Computed values

the reaction Rh(acac)3* → Rh(acac)2* + acac* on Rh(111) precovered with 0.6 acac per nm², 1.57 nm² cell, acac: acetylacetonate by harmonic transition-state theory on optB88-vdW//rev-vdW-DF2 (remark: the same calculation in rev-vdW-DF2 missed its lab check on clean surfaces' barriers; any barrier to entering the layer is left out; an earlier saddle may be higher; may be too fast, as any rise to the separated fragments isn't counted) → log10 of the reaction probability per collision from the gas (300 °C, if the layer doesn't block it) -0.1
CH3CH(CH3)OH* dissociation to CH3C(CH3)OH* and H* on Ir(111) with 1.9 preadsorbed methylcyclopentadienyl groups per nm², supercell area of 1.61 nm² by harmonic transition-state theory on r²SCAN+rVV10//rev-vdW-DF2 (remark: the same calculation in rev-vdW-DF2 missed its lab check on clean surfaces' barriers; any barrier to entering the layer is left out; may be too fast, as any rise to the separated fragments isn't counted) → log10 of the reaction probability per collision from the gas (300 °C, if the layer doesn't block it) -2.1